Simulation summary

We ran PBE0-D3(BJ)/SMD//B3LYP-D4 on the wet-etch reaction in which aqueous NH2O⁻ breaks the Si-Si bond of silicon modeled as a SiH(SiH3)2-SiH3 cluster (3 additional explicit water molecules, 1 M etchant, associative mechanism) (remark: this method missed its lab check) and found that its Gibbs energy of the reactant complex relative to the separated reactants (25 °C) is 30.1 kJ/mol, its Gibbs energy of the first transition state relative to the separated reactants (Si-O forms, 25 °C) is 33.6 kJ/mol, its Gibbs energy of the first intermediate relative to the separated reactants (adduct, 25 °C) is 15.4 kJ/mol, its Gibbs energy of the second intermediate relative to the separated reactants (with the bond broken and a new group on the center, 25 °C) is 60.8 kJ/mol, its Gibbs energy of the third transition state relative to the separated reactants (Si-O forms and H transfer, 25 °C) is 82.2 kJ/mol and its Gibbs energy of the product complex relative to the separated reactants (25 °C) is -26.2 kJ/mol. We ran r2SCAN-D4/SMD//B3LYP-D4 on the aqueous cleavage of the Si-Si bond of Si(SiH3)(OH)2-SiH3 (a cluster model of silicon) by HCl (3 further explicit waters, etchant at 1 mol/L, its parts already together, direct path with no adduct) (remark: this method missed its lab check) and found that its Gibbs energy of the reactant complex relative to the separated reactants (25 °C) is 6.4 kJ/mol, its Gibbs energy of the transition state relative to the separated reactants (Si-Cl forms, Si-Si breaks and 3 H transfers, 25 °C) is 110.4 kJ/mol and its Gibbs energy of the product complex relative to the separated reactants (25 °C) is -64.9 kJ/mol. We ran DLPNO-CCSD(T)/CBS//B3LYP-D4 plus ωB97M-V/SMD solvation on the aqueous cleavage of the Si-O bond of Si(CH3)3-OSi(OH)3 (a cluster model of a silylated oxide or low-k film) by HF (3 additional explicit water molecules, 1 M etchant, associative mechanism) (remark: this method missed its lab check) and found that its Gibbs energy of the reactant complex relative to the separated reactants (25 °C) is 23.3 kJ/mol, its Gibbs energy of the intermediate relative to the separated reactants (adduct, 25 °C) is 126.6 kJ/mol and its Gibbs energy of the product complex relative to the separated reactants (25 °C) is 13.9 kJ/mol. We ran PBE0-D3(BJ)/SMD//B3LYP-D4 on the reaction of HBr with In(OH)2(H2O)–AsH2 (model compound for InAs) that cleaves the In–As linkage in aqueous solution (3 additional explicit water molecules, 1 M preassociated etchant, incoming ligand binds to the metal first) (remark: this method missed its lab check; includes the metal's uptake of water; the metal may hold too few waters) and found that its Gibbs energy of the reactant complex relative to the separated reactants (25 °C) is -52.4 kJ/mol, its Gibbs energy of the first transition state relative to the separated reactants (In-Br forms, 25 °C) is -36.2 kJ/mol, its Gibbs energy of the first intermediate relative to the separated reactants (with the bond whole and a new group other than water on the metal, 25 °C) is -81.4 kJ/mol, its Gibbs energy of the second transition state relative to the separated reactants (3 H transfers, 25 °C) is 12.3 kJ/mol, its Gibbs energy of the second intermediate relative to the separated reactants (with the bond whole and a new group other than water on the metal, 25 °C) is -14.7 kJ/mol and its Gibbs energy of the third transition state relative to the separated reactants (In-As breaks, 25 °C) is -4.1 kJ/mol. We ran ωB97M-V/SMD//B3LYP-D4 on the HF-assisted hydrolysis of the Si–Si bond in the silicon cluster model SiH(SiH3)2-SiH3 in aqueous solution (with 3 extra water molecules treated explicitly, 1 mol L⁻¹ etchant, direct pathway involving no adduct) (remark: this method missed its lab check) and found that its Gibbs energy of the reactant complex relative to the separated reactants (25 °C) is 29.5 kJ/mol, its Gibbs energy of the transition state relative to the separated reactants (Si-O forms, Si-Si breaks and 5 H transfers, 25 °C) is 153.6 kJ/mol and its Gibbs energy of the product complex relative to the separated reactants (25 °C) is -24.4 kJ/mol. When F⁻-mediated splitting of Y(OH)F(H2O)-OY(OH)2(H2O) (Y2O3 model cluster) at its Y–O bond under aqueous conditions (microsolvated by 3 extra waters, 1 mol/L etchant, metal binds the entering ligand first) is calculated with r2SCAN-D4/SMD//B3LYP-D4 (remark: this method missed its lab check; includes the metal's uptake of water; the metal may hold too few waters; forms with a further bridge, which can be much lower, were left out), the Gibbs energy of the reactant complex relative to the separated reactants (25 °C) is -39.3 kJ/mol, the Gibbs energy of the first transition state relative to the separated reactants (Y-F forms, 25 °C) is -28.5 kJ/mol, the Gibbs energy of the intermediate relative to the separated reactants (with the bond whole and a new group other than water on the metal, 25 °C) is -81.9 kJ/mol, the Gibbs energy of the second transition state relative to the separated reactants (Y-O breaks, 25 °C) is -44.5 kJ/mol and the Gibbs energy of the product complex relative to the separated reactants (25 °C) is -47.6 kJ/mol. We ran ωB97M-V/C-PCM//B3LYP-D4 on the aqueous oxidation of the Ge-H bond of GeH3-H by HO2⁻ (3 further explicit waters, etchant at 1 mol/L, one-step oxidation) (remark: this method missed its lab check) and found that its Gibbs energy of the reactant complex relative to the separated reactants (25 °C) is 26.9 kJ/mol and its Gibbs energy of the product complex relative to the separated reactants (25 °C) is -342.7 kJ/mol. When the Si-O bond-breaking step in wet etching of SiO2 (modeled by the Si(OH)3-OSi(OH)3 cluster) by liquid water (neat H₂O, associative path, 3 added explicit H₂O) is calculated with r2SCAN-D4/SMD//B3LYP-D4 (remark: this method missed its lab check), the Gibbs energy of the reactant complex relative to the separated reactants (25 °C) is -9.2 kJ/mol, the Gibbs energy of the intermediate relative to the separated reactants (adduct, 25 °C) is 66.1 kJ/mol and the Gibbs energy of the product complex relative to the separated reactants (25 °C) is 7.4 kJ/mol. We ran PBE0-D3(BJ)/SMD//B3LYP-D4 on the aqueous cleavage of the Si-O bond of Si(CH3)3-OSi(OH)3 (a cluster model of a silylated oxide or low-k film) by NH3 (3 further explicit waters, etchant at 1 mol/L, direct path with no adduct) (remark: this method missed its lab check) and found that its Gibbs energy of the reactant complex relative to the separated reactants (25 °C) is 21.1 kJ/mol, its Gibbs energy of the transition state relative to the separated reactants (Si-N forms and Si-O breaks, 25 °C) is 107.6 kJ/mol and its Gibbs energy of the product complex relative to the separated reactants (25 °C) is 70.0 kJ/mol. We ran LC-ωPBE-D3(BJ)/SMD//B3LYP-D4 on the reaction of HCl with Ti(OH)3–OTi(OH)3 (model compound for TiO2) that cleaves the Ti–O linkage in aqueous solution (3 additional explicit water molecules, 1 M preassociated etchant, incoming ligand binds to the metal first) (remark: this method missed its lab check; includes the metal's uptake of water; the metal may hold too few waters; forms with a further bridge, which can be much lower, were left out) and found that its Gibbs energy of the reactant complex relative to the separated reactants (25 °C) is -20.1 kJ/mol, its Gibbs energy of the first transition state relative to the separated reactants (Ti-Cl forms, 25 °C) is -5.2 kJ/mol, its Gibbs energy of the first intermediate relative to the separated reactants (with the bond whole and a new group other than water on the metal, 25 °C) is -13.5 kJ/mol, its Gibbs energy of the second transition state relative to the separated reactants (H transfer, 25 °C) is 25.8 kJ/mol, its Gibbs energy of the second intermediate relative to the separated reactants (with the bond whole and a new group other than water on the metal, 25 °C) is 3.1 kJ/mol and its Gibbs energy of the third transition state relative to the separated reactants (Ti-O breaks, 25 °C) is 31.7 kJ/mol. We ran ωB97M-V/C-PCM//B3LYP-D4 on the Si–N bond-breaking reaction between H3PO4 and Si(OH)3-NHSiH3 (silicon nitride in the cluster approximation) under aqueous conditions (3 additional explicit water molecules, 1 M etchant, associative mechanism) (remark: this method missed its lab check) and found that its Gibbs energy of the reactant complex relative to the separated reactants (25 °C) is 23.8 kJ/mol, its Gibbs energy of the first transition state relative to the separated reactants (Si-O forms, 25 °C) is 39.8 kJ/mol, its Gibbs energy of the intermediate relative to the separated reactants (adduct, 25 °C) is 1.1 kJ/mol, its Gibbs energy of the second transition state relative to the separated reactants (Si-N breaks, 25 °C) is 11.5 kJ/mol and its Gibbs energy of the product complex relative to the separated reactants (25 °C) is -36.4 kJ/mol. When the aqueous cleavage of the Ge-H bond of GeH(GeH3)2-H (a cluster model of germanium) by HF with H3O⁺ (extra explicit H2O: 3, etchant: 1 mol/L, preassociated, pathway: direct, no adduct) is calculated with r2SCAN-D4/SMD//B3LYP-D4 (remark: this method missed its lab check), the Gibbs energy of the reactant complex relative to the separated reactants (25 °C) is 29.4 kJ/mol, the Gibbs energy of the transition state relative to the separated reactants (Ge-F forms, Ge-H breaks and 3 H transfers, 25 °C) is 121.1 kJ/mol and the Gibbs energy of the product complex relative to the separated reactants (25 °C) is 12.2 kJ/mol. We ran LC-ωPBE-D3(BJ)/SMD//B3LYP-D4 on the Ge–H bond-breaking reaction of GeH2(SiH3)–H, a cluster model for SiGe, with OH⁻(aq) (with 3 extra water molecules treated explicitly, 1 mol L⁻¹ etchant, direct pathway involving no adduct) (remark: this method missed its lab check) and found that its Gibbs energy of the reactant complex relative to the separated reactants (25 °C) is 29.5 kJ/mol, its Gibbs energy of the intermediate relative to the separated reactants (with the bond broken and a new group on the center, 25 °C) is 121.6 kJ/mol, its Gibbs energy of the second transition state relative to the separated reactants (H transfer, 25 °C) is 126.4 kJ/mol and its Gibbs energy of the product complex relative to the separated reactants (25 °C) is 26.0 kJ/mol. When F⁻-mediated splitting of SiH(OH)2-GeH3 (SiGe model cluster) at its Si–Ge bond under aqueous conditions (3 additional explicit water molecules, 1 M etchant, associative mechanism) is calculated with ωB97M-V/SMD//B3LYP-D4 (remark: this method missed its lab check), the Gibbs energy of the reactant complex relative to the separated reactants (25 °C) is 13.5 kJ/mol, the Gibbs energy of the first transition state relative to the separated reactants (Si-F forms, 25 °C) is 39.2 kJ/mol, the Gibbs energy of the first intermediate relative to the separated reactants (adduct, 25 °C) is 28.7 kJ/mol, the Gibbs energy of the second intermediate relative to the separated reactants (with the bond broken and a new group on the center, 25 °C) is 0.0 kJ/mol, the Gibbs energy of the third transition state relative to the separated reactants (H transfer, 25 °C) is 12.0 kJ/mol and the Gibbs energy of the product complex relative to the separated reactants (25 °C) is -71.7 kJ/mol. When the aqueous cleavage of the Si-O bond of SiF-O at a corner of the cage Si4O6, whose other corners bear H (a cluster model of SiO2) by OH⁻ (3 additional explicit water molecules, 1 M etchant, associative mechanism) is calculated with ωB97M-V/C-PCM//B3LYP-D4 (remark: this method missed its lab check), the Gibbs energy of the reactant complex relative to the separated reactants (25 °C) is 41.2 kJ/mol, the Gibbs energy of the first transition state relative to the separated reactants (Si-O forms and H transfer, 25 °C) is 41.1 kJ/mol, the Gibbs energy of the intermediate relative to the separated reactants (adduct, 25 °C) is -69.6 kJ/mol, the Gibbs energy of the second transition state relative to the separated reactants (Si-O breaks, 25 °C) is -61.3 kJ/mol and the Gibbs energy of the product complex relative to the separated reactants (25 °C) is -126.2 kJ/mol. We ran ωB97M-V/SMD//B3LYP-D4 on the aqueous cleavage of the Si-O bond of Si(OSiH3)2(OH)-OSiH3 (a cluster model of SiO2) by water (helped by acetic acid) (3 additional explicit water molecules, 1 M etchant, associative mechanism) (remark: this method missed its lab check) and found that its Gibbs energy of the reactant complex relative to the separated reactants (25 °C) is 14.3 kJ/mol, its Gibbs energy of the first transition state relative to the separated reactants (Si-O forms, 25 °C) is 60.4 kJ/mol, its Gibbs energy of the intermediate relative to the separated reactants (adduct, 25 °C) is 53.8 kJ/mol, its Gibbs energy of the second transition state relative to the separated reactants (Si-O breaks and 2 H transfers, 25 °C) is 85.9 kJ/mol and its Gibbs energy of the product complex relative to the separated reactants (25 °C) is 28.3 kJ/mol. When F⁻-mediated splitting of TaO(OH)2-OTaO(OH)2 (Ta2O5 model cluster) at its Ta–O bond under aqueous conditions (microsolvated by 3 extra waters, 1 mol/L etchant, metal binds the entering ligand first) is calculated with ωB97M-V/C-PCM//B3LYP-D4 (remark: this method missed its lab check; includes the metal's uptake of water; the metal may hold too few waters; forms with a further bridge, which can be much lower, were left out), the Gibbs energy of the reactant complex relative to the separated reactants (25 °C) is -97.3 kJ/mol, the Gibbs energy of the first transition state relative to the separated reactants (Ta-F forms, 25 °C) is -80.0 kJ/mol, the Gibbs energy of the intermediate relative to the separated reactants (with the bond whole and a new group other than water on the metal, 25 °C) is -143.1 kJ/mol, the Gibbs energy of the second transition state relative to the separated reactants (Ta-O breaks, 25 °C) is -75.0 kJ/mol and the Gibbs energy of the product complex relative to the separated reactants (25 °C) is -122.9 kJ/mol. We ran LC-ωPBE-D3(BJ)/SMD//B3LYP-D4 on hydrolytic cleavage of the silicon–nitrogen bond of the SiBN model compound Si(OH)3-NHBH2 by H3O⁺ in aqueous acid (3 additional explicit water molecules, 1 M etchant, associative mechanism) (remark: this method missed its lab check; probably too high, as the hydronium must stay beside the bond) and found that its Gibbs energy of the reactant complex relative to the separated reactants (25 °C) is 30.0 kJ/mol, its Gibbs energy of the first transition state relative to the separated reactants (Si-O forms, 25 °C) is 95.4 kJ/mol, its Gibbs energy of the intermediate relative to the separated reactants (adduct, 25 °C) is 71.9 kJ/mol, its Gibbs energy of the second transition state relative to the separated reactants (Si-N breaks and 2 H transfers, 25 °C) is 70.7 kJ/mol and its Gibbs energy of the product complex relative to the separated reactants (25 °C) is 3.3 kJ/mol. When the aqueous cleavage of the Si-O bond of Si(OSi(OH)3)2(OH)-OSi(OH)3 (a cluster model of SiO2) by HF2⁻ (3 additional explicit water molecules, 1 M etchant, associative mechanism) is calculated with ωB97M-V/SMD//B3LYP-D4 (remark: this method missed its lab check), the Gibbs energy of the reactant complex relative to the separated reactants (25 °C) is -9.0 kJ/mol, the Gibbs energy of the first transition state relative to the separated reactants (Si-F forms and H transfer, 25 °C) is 43.0 kJ/mol, the Gibbs energy of the intermediate relative to the separated reactants (adduct, 25 °C) is 22.5 kJ/mol, the Gibbs energy of the second transition state relative to the separated reactants (Si-O breaks and H transfer, 25 °C) is 35.9 kJ/mol and the Gibbs energy of the product complex relative to the separated reactants (25 °C) is 3.3 kJ/mol. When the aqueous cleavage of the Si-N bond of Si(OH)2-NH in the ring Si(OH)2NH(SiH2NH)3 (a cluster model of silicon nitride) by H3PO4 (3 further explicit waters, etchant at 1 mol/L, associative path) is calculated with LC-ωPBE-D3(BJ)/SMD//B3LYP-D4 (remark: this method missed its lab check), the Gibbs energy of the reactant complex relative to the separated reactants (25 °C) is 14.5 kJ/mol, the Gibbs energy of the first transition state relative to the separated reactants (Si-O forms, 25 °C) is 35.0 kJ/mol, the Gibbs energy of the intermediate relative to the separated reactants (adduct, 25 °C) is 2.6 kJ/mol, the Gibbs energy of the second transition state relative to the separated reactants (Si-N breaks, 25 °C) is 24.3 kJ/mol and the Gibbs energy of the product complex relative to the separated reactants (25 °C) is -40.1 kJ/mol. When the aqueous cleavage of the Ga-O bond of Ga(OH)2(H2O)-OZn(OH)(H2O)2 (a cluster model of an oxide of In, Ga, Zn or Sn, such as IGZO or ITO) by acid hydrolysis with H3O⁺ (3 additional explicit water molecules, 1 M etchant, hydrolysis) is calculated with ωB97M-V/SMD//B3LYP-D4 (remark: this method missed its lab check; includes the metal's uptake of water; the metal may hold too few waters; forms with a further bridge, which can be much lower, were left out), the Gibbs energy of the reactant complex relative to the separated reactants (25 °C) is -49.9 kJ/mol, the Gibbs energy of the transition state relative to the separated reactants (Ga-O breaks, 25 °C) is 19.8 kJ/mol and the Gibbs energy of the product complex relative to the separated reactants (25 °C) is -30.5 kJ/mol. We ran LC-ωPBE-D3(BJ)/SMD//B3LYP-D4 on the V-O bond-breaking step in wet etching of V2O5 (modeled by the VO(OH)2-OVO(OH)2 cluster) by liquid water (microsolvated by 3 additional waters, hydrolysis in pure water) (remark: this method missed its lab check; includes the metal's uptake of water; the metal may hold too few waters; forms with a further bridge, which can be much lower, were left out) and found that its Gibbs energy of the reactant complex relative to the separated reactants (25 °C) is 24.1 kJ/mol, its Gibbs energy of the transition state relative to the separated reactants (V-O breaks, 25 °C) is 65.1 kJ/mol and its Gibbs energy of the product complex relative to the separated reactants (25 °C) is 38.9 kJ/mol. We ran ωB97M-V/SMD//B3LYP-D4 on the wet-etch reaction in which aqueous OH⁻ breaks the Si-Si bond of silicon modeled as a SiH2(OH)-SiF3 cluster (3 additional explicit water molecules, 1 M etchant, associative mechanism) (remark: this method missed its lab check) and found that its Gibbs energy of the reactant complex relative to the separated reactants (25 °C) is -24.6 kJ/mol, its Gibbs energy of the first transition state relative to the separated reactants (Si-O forms and 2 H transfers, 25 °C) is 22.0 kJ/mol, its Gibbs energy of the first intermediate relative to the separated reactants (adduct, 25 °C) is -33.6 kJ/mol, its Gibbs energy of the second transition state relative to the separated reactants (Si-Si breaks, 25 °C) is -28.8 kJ/mol, its Gibbs energy of the second intermediate relative to the separated reactants (with the bond broken and a new group on the center, 25 °C) is -70.4 kJ/mol and its Gibbs energy of the third transition state relative to the separated reactants (2 Si-O bonds form and H transfer, 25 °C) is -18.1 kJ/mol. We ran ωB97M-V/SMD//B3LYP-D4 on the Ga-P bond-breaking step in wet etching of GaP (modeled by the Ga(OH)2(H2O)-PH2 cluster) by liquid water (microsolvated by 3 additional waters, hydrolysis in pure water) (remark: this method missed its lab check; includes the metal's uptake of water; the metal may hold too few waters) and found that its Gibbs energy of the reactant complex relative to the separated reactants (25 °C) is -5.4 kJ/mol, its Gibbs energy of the first transition state relative to the separated reactants (H transfer, 25 °C) is 66.6 kJ/mol, its Gibbs energy of the intermediate relative to the separated reactants (with the bond whole and no new group other than water on the metal, 25 °C) is 6.6 kJ/mol and its Gibbs energy of the product complex relative to the separated reactants (25 °C) is -8.3 kJ/mol.